Computed values

tetragonal (P42/nmc) ZrO2 with Y on 6.25% of the cation sites and Ta on 6.25% of the cation sites, stress-free, one quasi-random Zr28Y2Ta2O64 cell by HSE06 (remark: not checked against measurements) -> shortest edge of the pseudocubic cell 5.085 Å, middle edge of the pseudocubic cell 5.092 Å, longest edge of the pseudocubic cell 5.216 Å
non-polar orthorhombic (Pbcn) HfO2 with Zr on 50% of the cation sites, with the dopants filling adjacent cation planes in turn, normal to the polar phase's b axis, relaxed lattice, Hf16Zr16O64 simulation cell by r2SCAN+rVV10 -> shortest edge of the pseudocubic cell 4.952 Å, middle edge of the pseudocubic cell 5.204 Å, longest edge of the pseudocubic cell 5.691 Å
Sr-doped monoclinic ZrO2 (P21/c) with Sr on 6.25% of cation sites and charge-compensating vacancies on 3.12% of O sites, polar-phase (001) in-plane lattice, ε∥ = -2%, this phase in its lowest-energy epitaxial orientation, single quasirandom Zr30Sr2O62 supercell by r2SCAN+rVV10 (remark: not checked against measurements) -> shortest edge of the pseudocubic cell 4.965 Å, middle edge of the pseudocubic cell 5.188 Å, longest edge of the pseudocubic cell 5.412 Å
antipolar orthorhombic (Pbca) ZrO2 with La on 3.12% of the cation sites and F on 1.56% of the anion sites, stress-free, one quasi-random Zr31LaO63F cell by r2SCAN+rVV10 (remark: not checked against measurements) -> shortest edge of the pseudocubic cell 5.057 Å, middle edge of the pseudocubic cell 5.107 Å, longest edge of the pseudocubic cell 5.273 Å
tetragonal P42/nmc HfO2 with In substituting 12.5% of the cation sites and charge-compensating vacancies on 3.12% of the O sites, fully relaxed, single Hf28In4O62 SQS by HSE06 (remark: not checked against measurements; the tetragonal cell is distorted, and is tetragonal only on average) -> shortest edge of the pseudocubic cell 5.091 Å, middle edge of the pseudocubic cell 5.095 Å, longest edge of the pseudocubic cell 5.144 Å
Tb-doped monoclinic HfO2 (P21/c) with Tb on 12.5% of cation sites and charge-compensating vacancies on 3.12% of O sites, fully relaxed, single Hf28Tb4O62 SQS by LDA (remark: not checked against measurements) -> shortest edge of the pseudocubic cell 5.103 Å, middle edge of the pseudocubic cell 5.162 Å, longest edge of the pseudocubic cell 5.251 Å
monoclinic ZrO2 (P21/c) alloyed with Y and Nb at 6.25% and 6.25% of the metal sites, respectively, polar-phase (001) in-plane lattice, ε∥ = +2%, this phase in its lowest-energy epitaxial orientation, single quasirandom Zr28Y2Nb2O64 supercell by r2SCAN+rVV10 (remark: not checked against measurements) -> shortest edge of the pseudocubic cell 5.159 Å, middle edge of the pseudocubic cell 5.170 Å, longest edge of the pseudocubic cell 5.381 Å
Ba:ZrO2 in the antipolar Pbca phase, 3.12 cation% Ba, with compensating V_O on 1.56% of O sites, polar-phase (001) in-plane lattice, ε∥ = 0%, this phase in its lowest-energy epitaxial orientation, single quasirandom Zr31BaO63 supercell by PBEsol (remark: not checked against measurements) -> shortest edge of the pseudocubic cell 5.052 Å, middle edge of the pseudocubic cell 5.092 Å, longest edge of the pseudocubic cell 5.276 Å
monoclinic HfO2 (P21/c) alloyed with La and Mo at 12.5% and 6.25% of the metal sites, respectively, fully relaxed, single Hf26La4Mo2O64 SQS by LDA (remark: not checked against measurements; the monoclinic phase is strongly distorted) -> shortest edge of the pseudocubic cell 5.132 Å, middle edge of the pseudocubic cell 5.142 Å, longest edge of the pseudocubic cell 5.358 Å
monoclinic (P21/c) HfO2 with Ta on 3.12% of the cation sites and N on 1.56% of the anion sites, stress-free, one quasi-random Hf31TaO63N cell by PBEsol (remark: not checked against measurements) -> shortest edge of the pseudocubic cell 5.093 Å, middle edge of the pseudocubic cell 5.171 Å, longest edge of the pseudocubic cell 5.272 Å
HfO2 in the tetragonal P42/nmc phase with 6.25% silicon substitution on the cation sublattice, polar-phase (111) in-plane lattice, ε∥ = -2%, this phase in its lowest-energy epitaxial orientation, single quasirandom Hf30Si2O64 supercell by LDA (remark: not checked against measurements; the tetragonal cell is distorted, and is tetragonal only on average) -> shortest edge of the pseudocubic cell 4.990 Å, middle edge of the pseudocubic cell 5.031 Å, longest edge of the pseudocubic cell 5.146 Å
monoclinic (P21/c) HfO2 with La on 6.25% and Gd on 6.25% of cation sites and compensating vacancies on 3.12% of O sites, fully relaxed, single Hf28La2Gd2O62 SQS by LDA (remark: not checked against measurements) -> shortest edge of the pseudocubic cell 5.093 Å, middle edge of the pseudocubic cell 5.185 Å, longest edge of the pseudocubic cell 5.244 Å
B:ZrO2 in the antipolar Pbca phase, 6.25 cation% B, with compensating V_O on 1.56% of O sites, fully relaxed, single Zr30B2O63 SQS by r2SCAN+rVV10 (remark: not checked against measurements) -> shortest edge of the pseudocubic cell 5.063 Å, middle edge of the pseudocubic cell 5.068 Å, longest edge of the pseudocubic cell 5.242 Å
tetragonal P42/nmc Hf0.5Zr0.5O2 with La and P substituting 6.25% and 6.25% of the cations, respectively, fully relaxed, single Hf14Zr14La2P2O64 SQS by LDA (remark: not checked against measurements; the tetragonal cell is distorted, and is tetragonal only on average) -> shortest edge of the pseudocubic cell 5.054 Å, middle edge of the pseudocubic cell 5.080 Å, longest edge of the pseudocubic cell 5.144 Å
tetragonal P42/nmc HfO2 with Dy substituting 6.25% of the cation sites and charge-compensating vacancies on 1.56% of the O sites, fully relaxed, single Hf30Dy2O63 SQS by PBEsol (remark: not checked against measurements) -> shortest edge of the pseudocubic cell 5.064 Å, middle edge of the pseudocubic cell 5.072 Å, longest edge of the pseudocubic cell 5.147 Å
tetragonal P42/nmc HfO2 with La and Ta substituting 3.12% and 3.12% of the cations, respectively, fully relaxed, single Hf30LaTaO64 SQS by HSE06 (remark: not checked against measurements; the tetragonal cell is distorted, and is tetragonal only on average) -> shortest edge of the pseudocubic cell 5.087 Å, middle edge of the pseudocubic cell 5.092 Å, longest edge of the pseudocubic cell 5.226 Å